First-principles data

Formula & Space group & Case & Theory & Remark & Result \\
\hline
clean Ru(0001) & - & band of the skeletal bend at CH bonded to two C and N (mixed with the rock of CH3 bonded to C; the 2nd highest in wavenumber of 3 such; one mode per cell) at the reacting site after the step SiH3(NiPr2) → SiH3* + NiPr2*, lateral cell size 1.0 nm² & PBEsol & not checked against measurements; the product may have lower forms & IR band intensity per simulation cell (electric field along the surface normal) 0.0 km/mol \\
zircon (ZrSiO₄) & - & Y_Zr–F_O pair, charge +1, spin 1/2, about C1 symmetry, nucleus: F with 1 Si at 1.66 Å, 1 Y at 2.34 Å and 1 Zr at 2.57 Å, part of the defect, 3.02 Å from the atom with the most spin & HSE06 & - & net spin within the atom's Voronoi cell 0.001 electrons; net p-electron spin within the atom's projector augmented-wave sphere 0.001 electrons \\
amorphous In-Zn oxide (In:Zn = 2:1) & - & O atom (neighbours Zn at 2.07 Å (which has 4 O), Zn at 2.07 Å (4 O), In at 2.10 Å (5 O), In at 2.11 Å (6 O)), defect-free, quenched sample 2, 1 eV broadening, energy scale calibrated to ZnO's measured peak & r2SCAN with a full core hole & not checked against measurements; a learned potential made the glass & oxygen K-edge photoabsorption cross section at peak 1 of 4 0.76 Mb; absolute height of the 2nd of 4 peaks in the oxygen K-edge absorption spectrum 0.72 Mb; σ_abs at the 3rd of 4 O K-edge peaks 0.75 Mb; O K-edge NEXAFS peak height (absolute cross section, 4th of 4 peaks) 0.47 Mb \\
a 4-atom Nb cluster on bare Ge(100), with buckled dimers (p(2×2)) & - & lowest form found, unreacted with the surface & r2SCAN+rVV10 & this method missed its lab check; an atom lies within the surface; the flat form isn't level & energy per metal atom referenced to the bulk phase of the metal 0.74 eV; per-atom atomisation energy of the adsorbed cluster into gas-phase atoms, leaving the clean slab 6.02 eV \\
carbon-depositing step COH* → OH* + C* on the (100) face of iridium & - & - & RPBE//rev-vdW-DF2 & not checked against measurements & ΔE_rxn (species adsorbed separately) -0.04 eV \\
a free-standing (0001) film of 2 cation layers cut from wurtzite (P63mc) AlN & - & 2×2 cell, with 3 × (F⁻ added on the positive face and H⁺ added on the negative face) per 33 Å² cell & r2SCAN on r2SCAN+rVV10 geometries & not checked against measurements; sensitive to the arrangement of H & vacuum level of the positively polarized surface relative to the negatively polarized surface 3.09 eV \\
Ta_Hf point defect close to the interface of amorphous HfO₂ on amorphous SiO₂ & - & interface 2, depth 0.1 Å into a-HfO₂, 7 oxygen neighbors & HSE06 & one site in one model; this method missed its lab check & one third of the trace of the 181Ta hyperfine tensor A, atom with the most spin, charge state 0 206.8 MHz \\
amorphous phase of In-Ga-Zn-O with 10:1:1 cation stoichiometry & - & O atom (bonded to 3 In and 1 Ga; 3.77 Å from the defect) at interstitial H (charge +1; as a hydroxyl; nearest metals Zn at 2.5 Å, In at 2.7 Å, In at 2.8 Å, In at 2.8 Å and In at 3.4 Å) & HSE06 on r2SCAN geometries & such values missed their lab check; a learned potential made the glass & ¹⁷O quadrupolar coupling constant C_Q 3.38 MHz \\
ditantalum nitride & P3̄1m & Hf diffusion via vacancies, on the Ta sublattice, in a pair with one Ta vacancy & r2SCAN & - & net Bader charge of the Hf atom in the transition state 1.13 e; magnetic moment of Hf at the transition state 0 Bohr magnetons; saddle-point relaxation volume -2.7 Å³; nearest hafnium-nitrogen distance at the transition state 2.60 angstrom; nearest hafnium-tantalum distance at the transition state 2.72 angstrom \\
Si(100) slab with S surface coverage of 13.5 atoms per square nanometre, built from the bare p(2×2) surface with buckled dimers & - & lateral cell area of 1.18 nm² & HSE06//r2SCAN+rVV10 & a rebuilt layer, which a real surface needn't reach; r2SCAN+rVV10 missed its lab check on level shifts & shift of the vacuum level from the unmodified surface, relative to the potential deep in the slab 0.37 eV \\
bare, unpassivated (110) GaAs & - & C atom (bonded to 2 H, O and C; one of 4 alike) of intact adsorbed Si(OEt)4, surface concentration Γ = 0.74 nm⁻² & PBEsol ΔSCF on r2SCAN+rVV10 geometries & its lab check passed, but had no case like this; less sure, as electrons probably drifted into a level that the hole pulls down & C 1s core-level binding energy (CLBE, from the surface's pre-adsorption vacuum level, aligned to one measured peak) 291.56 eV \\
AlN in the flat-layer P6_3/mmc-type hexagonal structure (planarity imposed), with Mg on 8.33% and Si on 8.33% of cation sites & - & on a wurtzite-phase (0001) template at +2% epitaxial strain, single quasirandom Al₄₀Mg₄Si₄N₄₈ supercell & r2SCAN & not checked against measurements & relative energy (wurtzite film = 0) 284.4 meV per formula unit \\
zinc-blende silicon carbide & - & Siᵢ, 3C polytype, charge +2, spin 1, about C3v symmetry, nucleus: C with 4 Si at 1.87 to 1.91 Å, 4.74 Å from the atom with the most spin, mean of 6 alike & r2SCAN on HSE06 geometries & the ground state is unsure; the cell is far too small for this state; in a test radical the isotropic part was over 25% off the all-electron value & carbon-13 contact hyperfine coupling 8.84 MHz; dipolar ¹³C hyperfine coupling constant T (A∥ = a_iso + 2T) 0.04 MHz \\
InF3(01-12) & - & ligand transfer F* + SiCl(CH3)3 → Cl* + SiF(CH3)3, which hands Cl to a top In atom (originally bonded to 6 F), 1.17 nm² cell & r2SCAN+rVV10 & not checked against measurements & relative energy of the most stable bound configuration found, referenced to the separated reactants -1.44 eV; energy change from the most tightly bound state found to the separated products 0.73 eV \\
gaseous SF3Br & - & name: bromotrifluorosulfur & binary-encounter-Bethe (BEB) theory on G0W0 levels//ωB97X-D3(BJ) & not checked against measurements & k_ion (Maxwellian electrons, k_BT = 2 eV) 9.8e-17 m³/s; k_ion (Maxwellian electrons, k_BT = 3 eV) 1.1e-15 m³/s; k_ion (Maxwellian electrons, k_BT = 5 eV) 8.8e-15 m³/s; k_ion (Maxwellian electrons, k_BT = 10 eV) 5.5e-14 m³/s \\
niobium disilicide & P6₂22 & Wᵢ & RPBE on r2SCAN geometries & not checked against measurements & dissolution energy of W, referenced to bulk W 4.97 eV \\
pristine (001) facet of monoclinic-phase HfO₂ & - & ordered monolayer of the thiol C6HF5S (R-SH → RS* + H*, R = pentafluorophenyl, H* on a surface anion), areal density 1.9 nm⁻², 1-molecule supercell & rev-vdW-DF2 & this kind of calculation missed its lab check; such tilts were far too large; the reference surface relaxed to a lower form & θ_tilt of the chains (vs surface normal) 60 ° \\
paraguanajuatite (bismuth selenide) & - & C_Bi & HSE06 & this method missed its lab check & highest stable charge q 1 e; lower limit of the stable charge states 0.00 e \\
gallium zinc oxide (amorphous, 1 Ga per 5 Zn) & - & O atom (bonded to 1 Ga and 3 Zn; 3.34 Å from the defect) at interstitial H (charge -1; as H on metal; nearest metals Zn at 1.6 Å, Zn at 1.7 Å, Zn at 2.8 Å, Zn at 3.1 Å and Zn at 3.2 Å) & r2SCAN & not checked against measurements; a learned potential made the glass; usually not the lowest form at this charge; includes a lasting rearrangement of the glass; without the cell's charged background, about 0.2 eV higher per unit of positive charge; with the core hole its sign may differ & initial-state O 1s binding energy relative to the average for oxygen in the defect-free film 0.45 eV; defect-induced initial-state shift in the O 1s binding energy of the same atom 0.13 eV \\
low-density a-InGaZnO₄ (ρ = 5.24 g/cm³) & - & O atom (neighbours Ga at 1.84 Å (which has 4 O), Ga at 1.88 Å (3 O), In at 2.07 Å (5 O); 2.97 Å from the defect) at an O vacancy (charge 0; the missing O was bonded to 1 In, 1 Ga and 1 Zn; nearest metals Ga at 1.5 Å, Zn at 1.7 Å, In at 2.3 Å, Zn at 3.0 Å and Zn at 3.2 Å), 1 eV broadening, energies calibrated against the measured ZnO peak & r2SCAN with half a core hole & such values missed their lab check; a learned potential made the glass; the structure isn't a minimum in HSE06 & O K-edge XANES onset energy at σ = 0.25 Mb 532.15 eV; centroid energy of the O K-edge absorption spectrum between 528 and 548 eV 539.01 eV; X-ray absorption peak energy E_p (O K edge, 1st of 3 peaks) 534.8 eV; photon energy of O K-edge absorption peak 2 of 3 538.2 eV; E_peak (O K-edge absorption, peak 3 of 3) 543.0 eV \\
OH-terminated a-SiO₂, 4.1 OH/nm² & - & etch step (*O)2Si(OH)2 + HF(g) → (*O)SiF(OH)2 + *OH (HF breaking the Si-O back bond), initial first coordination shell of one Si: four O neighbors at 1.60, 1.63, 1.64, 1.64 Å, in-plane cell area 1.45 nm² & ωB97M-V//r2SCAN+rVV10 & r2SCAN+rVV10 missed its lab check on barriers; one patch of a glass that a learned potential made; one site of one small amorphous model; the surface is metastable, as it has a lower form & E(TS) − E(adsorbed state) 1.15 eV; transition-state energy relative to the final state, E_TS − E_FS 0.98 eV \\
gallium nitride & - & Sr_Ga, charge 0, spin 1/2, about Cs symmetry, nucleus: Ga with 4 N at 1.92 to 1.98 Å, 1.98 Å from the atom with the most spin & PBEsol on HSE06 geometries & the isotropic part lacks core polarization & isotropic hf interaction constant a of ⁶⁹Ga -52.6 MHz; axial hyperfine coupling constant b of ⁶⁹Ga (with A∥ = a + 2b) -2.21 MHz \\
indium gallium oxide (amorphous, 1 In per 2 Ga) & - & O atom (bonded to 2 In and 1 Ga; 2.47 Å from the defect) at an O vacancy (charge +2; the missing O was bonded to 2 In and 1 Ga; nearest metals Ga at 2.2 Å, In at 2.5 Å, Ga at 2.5 Å, In at 2.9 Å and In at 3.5 Å) & LAK on r2SCAN geometries & such values missed their lab check; a learned potential made the glass & ¹⁷O quadrupolar coupling constant C_Q 5.30 MHz \\
hexagonal lanthanum oxide & - & Oᵢ–Hf_La pair, most stable geometry for each charge state & DD-r2SCAN & not checked against measurements & relaxation volume in charge state -1 with the Fermi level at the valence band maximum 6.9 Å³; defect relaxation volume in charge state -1 at E_F = E_CBM 6.4 Å³; ∂E^f/∂ε_biax, (001) plane, tensile ε > 0, q = -1, E_F = VBM 79 meV/%; dE^f/dε under [100] uniaxial tension, charge state -1, E_F = E_V 15 meV/% \\